DFT results

| Formula | Space group | Case | Functional | Remark | Surface energy [J m-2] |
|---|---|---|---|---|---|
| ScZr<sub>4</sub>Cu (1 1 0) surface | P4/mmm, #123 | 4.5 Å thick | vdW-DF-cx | doubtful: it includes the strain energy of another functional's geometry | 1.76 |
| HfZr2SiC4 | P3m1 | (11-20) surface, 6.9 Å film | PET-OMat-S (machine-learned potential) | - | 1.30 |